According to G0W0@ωB97X-D3(BJ)//ωB97X-D3(BJ), gaseous ZrMe4 (name: tetramethylzirconium) (remark: not checked against measurements) has an E_B of occupied level 1 (numbered from the HOMO, degenerate levels grouped) of 9.6 eV, an E_B of occupied level 2 (numbered from the HOMO, degenerate levels grouped) of 10.1 eV, an E_B of occupied level 3 (numbered from the HOMO, degenerate levels grouped) of 13.3 eV, an E_B of occupied level 4 (numbered from the HOMO, degenerate levels grouped) of 13.8 eV, an E_B of occupied level 5 (numbered from the HOMO, degenerate levels grouped) of 21.3 eV and an E_B of occupied level 6 (numbered from the HOMO, degenerate levels grouped) of 36.3 eV. According to rev-vdW-DF2 with HSE06 band edges, Cu on In's site in InAl3P4 (space group P-43m) (an ordered alloy, with the pure elements as reservoirs) (remark: not checked against measurements) has a defect formation energy with E_F halfway between the VBM and CBM of 1.51 eV and an equilibrium charge state for a mid-gap Fermi level of -1 e. According to optB88-vdW//rev-vdW-DF2, the surface reaction CH3CH2OH_ads → CH3CHOH_ads + H_ads on Ru(0001) with 9.8 × 10¹⁴ cm⁻² of preadsorbed O (1.02 nm² surface supercell) (remark: the same calculation in rev-vdW-DF2 missed its lab check on clean surfaces' barriers; the barrier may be too high, as the path starts above the reactants' lowest state) has an intrinsic activation energy of the surface step, from the adsorbed reactant of 1.30 eV, a reverse reaction barrier with respect to separately adsorbed products of 0.40 eV and a change in transition-state energy from the clean surface, with both energies relative to the gas of 0.17 eV. According to PBE0-D3(BJ)/SMD//B3LYP-D4, the aqueous cleavage of the Si-N bond of SiF3-N(CH3)2 (a cluster model of SiCN) by HF with H3O⁺ (3 further explicit waters, etchant at 1 mol/L, its parts already together, associative path) (remark: this method missed its lab check; ωB97M-V's Si-N barriers are far below those from measured etch rates) has a Gibbs free energy barrier at 25 °C (largest rise from the reactants or any preceding minimum) of 73.2 kJ/mol and a log10 of the per-bond transition state theory rate in s⁻¹ at 25 °C with 1 M preformed etchant complex of 0.0. At the RPBE-D3//r²SCAN+rVV10 level, acetic acid adsorbed on fluorinated α-Al2O3(0001), with 5.1 terminal F and 5.1 bridging F per nm² (coverage 0.73 per nm², intact) (remark: not checked against measurements; a bond of the surface opens) shows an adsorption energy E_ads (negative = exothermic) of -1.45 eV. At the r²SCAN on r²SCAN+rVV10 geometries level, one He atom in non-crystalline La2Si2O7 (at one cell's bottleneck, in a ring of 3 La, 2 Si and 5 O atoms, centred 1.85 Å from the nearest atom of the undisturbed glass, closest contact He to O 2.20 Å) (remark: not checked against measurements; a learned potential made the glass) shows an activation energy for permeation, from the gas phase to the top of the easiest path through the glass of 0.63 eV and a migration energy E_m (deepest site to the peak of the lowest-barrier path across the glass) of 0.55 eV. According to HSE06 ΔSCF on r²SCAN geometries, an In atom (neighbours O at 2.01, 2.05, 2.09, 2.18 and 2.37 Å; nearest metal Ga at 3.20 Å; 2.63 Å from the defect) at interstitial H (charge +1; as a hydroxyl; nearest metals Ga at 2.4 Å, Zn at 2.5 Å, In at 2.6 Å, In at 2.8 Å and Zn at 3.4 Å) in amorphous 1:4:1 indium-gallium-zinc oxide (remark: not checked against measurements; a learned potential made the glass; without the cell's charged background, about 0.2 eV higher per unit of positive charge) has an In 3d BE shift vs. mean In BE of the defect-free film of 0.15 eV. According to HSE06 + one-dimensional multiphonon theory, H in an interstitial position adjacent to Ta substituting for Hf in HfZrO4 (hafnium zirconium oxide) (space group Pc) (N↑ − N↓ equivalent to 0 μB at q = 0 and 1 μB at q = -1, higher-lying local minimum at q = -1) (remark: such values missed their lab check badly, and real capture can be far faster) has a direct MPE electron capture cross section at 300 K (initial charge 0) of 3.9e-15 cm², a direct MPE electron capture cross section at 150 K (initial charge 0) of 5.9e-15 cm², a direct MPE electron capture cross section at 450 K (initial charge 0) of 2.8e-15 cm², a C_n (300 K, direct multiphonon capture, defect charge q = 0 before capture) of 3.3e-08 cm³/s and a thermal activation energy of σ_n near 300 K, electron capture at q = 0 of -0.02 eV. At the HSE06 ΔSCF on r²SCAN geometries level, an In atom (with a share of the trapped electrons; neighbours O at 2.19, 2.25, 2.25, 2.31 and 2.32 Å; nearest metal In at 2.85 Å; 3.73 Å from the defect) at an O vacancy holding one H (charge -1; as H on metal; the missing O was bonded to 1 In and 2 Ga; nearest metals Ga at 1.9 Å, Ga at 2.0 Å, In at 2.3 Å, In at 3.0 Å and Zn at 3.5 Å) in amorphous 2:1:1 indium-gallium-zinc oxide (remark: not checked against measurements; a learned potential made the glass; it may ionize in a larger cell; metals trap two of the electrons, and in HSE06 such forms are almost never as stable as charge +1; without the cell's charged background, about 0.2 eV higher per unit of positive charge) shows an In 3d BE shift vs. mean In BE of the defect-free film of -0.49 eV. According to DFT-HSE06, Na in an interstitial position adjacent to Au at a substitutional site in diamond cubic Si (total spin moment of 1 μB in the +1 charge state and 0 μB in the 0 charge state) (remark: the spin is unsure) has an E(+1/0) - E_VBM of 0.28 eV and an E_CBM - E(+1/0) of 0.86 eV. According to DFT-r2SCAN, NiSi (MnP-type), (101) twin boundary, Ti on Si site (Γ = 1/1.01 atoms/nm²) (remark: not checked against measurements) has an E_seg at the most stable segregation site, relative to a substitutional site in bulk NiSi (negative if bound) of -1.03 eV. At the ωB97M-V/C-PCM//B3LYP-D4 level, the B-O bond-breaking reaction in wet etching of borosilicate glass (modeled as a B(OH)2-OSi(OH)3 cluster) by aqueous OH⁻ (6 additional explicit H₂O, etchant at 1 mol L⁻¹, associative reaction path) (remark: this method missed its lab check; the change with temperature is unreliable) shows a base-10 logarithm of the per-bond Eyring rate in s⁻¹ at 80 °C and an etchant concentration of 1 mol L⁻¹ of 6.2. At the r²SCAN+rVV10 level, a surface N atom (bonded to H and 3 Ti, and to Al of the adsorbate; donating an H bond to N; 0.2 Å above the adsorbate-free surface's top heavy atom) beside intact adsorbed AlMe3 on TiN(111) with a complete NH monolayer at the would-be N positions (at a coverage of 1.08/nm²) (remark: an idealized termination) shows a r(N-H) of 1.04 angstrom, a smallest bonded N–Ti distance of 2.09 angstrom, a longest N–Ti bond length of 2.26 angstrom, a N(surface)-Al(adsorbate) bond distance of 2.04 angstrom and a r(H···N) as hydrogen-bond donor of 2.14 angstrom. According to DD-r²SCAN, Si substituting for Zr adjacent to Ge substituting for Zr in monoclinic ZrO2 (space group P2_1/c) (most favourable atomic arrangement for each defect charge) (remark: not checked against measurements) has a minimum principal component of the elastic dipole tensor, charge state -2, Fermi level at the valence band maximum (positive for expansion) of 6.5 eV, an intermediate principal component of the defect elastic dipole in charge state -2, Fermi energy at the valence-band maximum, positive for a defect that expands the host of 19.9 eV and a P_max(q = -2, E_F = E_VBM), largest eigenvalue of the elastic dipole tensor (positive = expansion) of 24.9 eV. At the RPBE//rev-vdW-DF2 level, the reaction MoH2(Cp)* → MoH(Cp)* + H* on Si-terminated Mo5Si3(110) shows an intrinsic activation energy of the surface step, from the adsorbed reactant of 0.04 eV. According to DD-PBE0 on HSE06 geometries, Ti on Hf's site in HfO2 (space group Pca21) (charge -2, spin 1, about C1 symmetry, nucleus: O with 3 Hf at 2.11 to 2.17 Å and 1 Ti at 2.19 Å, 2.19 Å from the atom with the most spin) (remark: the electron may be partly the host's own) has an isotropic hyperfine interaction with the oxygen-17 nucleus of 2.08 MHz, an axial component of the ¹⁷O hyperfine tensor, (A∥ − A_iso)/2 of 0.51 MHz, a ¹⁷O quadrupole coupling constant of -1.38 MHz and a Voronoi spin population of the atom of 0.032 electrons. At the HSE06 on r²SCAN geometries level, an In atom (neighbours O at 2.06, 2.12, 2.13 and 2.31 Å; nearest metal Ga at 3.11 Å; 2.02 Å from the defect) with the most spin in its sphere at an O vacancy (charge +1; the missing O was bonded to 1 In and 2 Ga; nearest metals Ga at 2.0 Å, In at 2.0 Å, Ga at 2.5 Å, Ga at 3.0 Å and Ga at 3.4 Å) in a-InGaO (In:Ga = 1:2) (remark: a learned potential made the glass; this form is never the stable one in HSE06) shows a s contribution to the local spin moment in the PAW sphere of 0.125 electrons, a p-projected spin density integrated over the atomic PAW sphere of 0.080 electrons and a local d spin magnetization in the PAW sphere of 0.011 electrons. According to HSE06 ΔSCF on r²SCAN geometries, Cu on Y's site in cubic Y2O3 (space group Ia-3) (charge -2, on the Y site with 6 O at 2.25 to 2.33 Å, atom: O with 1 Cu at 1.90 Å and 3 Y at 2.24 to 2.33 Å, 1.9 Å from the defect) (remark: such values missed their lab check) has an O 1s XPS chemical shift relative to the defect-free host of -0.45 eV. According to rev-vdW-DF2, WO2Cl adsorbed on Si-terminated tetragonal WSi2(112) precovered with 12.9 O per nm² (1.24 nm² cell) (remark: the surface itself rearranges; the layer rearranges into a higher form than its reference, and a lower one may exist; may include a further rebuilding of the surface) has a net atoms-in-molecules (AIM) charge of the adsorbate of -1.79 e, a change in work function due to adsorption of 0.18 eV and a largest harmonic frequency of the adsorbed species of 697 1/cm. According to optB86b-vdW on r²SCAN geometries, Pt substituting for C in W2C (tungsten carbide) (space group P-31m) (energetically preferred site among the inequivalent ones) (remark: not checked against measurements) has a dissolution energy of Pt with bulk Pt and diamond as reference states of 4.69 eV. According to RPBE//rev-vdW-DF2, the reaction Ti(C6H6)2(g) + 2 SiH4(g) → TiSi2(s) + C6H6(g) + 3 C2H4(g) + H2(g) (remark: this method missed its lab check, putting depositions too far uphill) has a reaction energy without zero-point or thermal corrections of -1.74 eV, a free energy change of the reaction at 200 °C, 1 bar of each gas of -2.89 eV, a free energy change of the reaction at 300 °C, 1 bar of each gas of -3.19 eV and a free energy change of the reaction at 400 °C, 1 bar of each gas of -3.49 eV. At the DFT (LDA) level, AlN in the flat-layer P6_3/mmc-type hexagonal structure (planarity imposed), with Mg on 8.33% and Ti on 8.33% of cation sites (epitaxial constraint: wurtzite-phase (0001), biaxial strain -1%, single quasirandom configuration, Al40Mg4Ti4N48) (remark: not checked against measurements) shows an energy above the wurtzite film of 361.4 meV per formula unit. At the HSE06 ΔSCF on r²SCAN+rVV10 geometries level, an N atom (bonded to 2 C and Si, and to In of the surface) of intact adsorbed SiMe3(NMe2) on pristine In0.5Ga0.5As (110) facet (at a coverage of 0.69/nm²) (remark: not checked against measurements; the alloy is an ordered stand-in) shows a N 1s core-electron binding energy (CEBE) relative to that of N with 2 C and one Si as bonded neighbours in the free Me3SiNMe2 molecule of 0.39 eV. At the DFT-PBEsol level, As diffusion along the coincidence interface of Rh(111) with Al-terminated α-Al2O3(0001) (matched at 3:1 surface cells, rotated by 30°, Al2O3 strained by -2.2% and -2.2%) (remark: the same calculation in r2SCAN missed its lab check; an idealized interface; the cell's two interfaces act on each other across the thin layer) shows an energy barrier for migration along [-101] of the pair formed by As on a Rh site and a Rh vacancy of 1.55 eV and an energy barrier for migration along [1-21] of the pair formed by As on a Rh site and a Rh vacancy of 1.55 eV.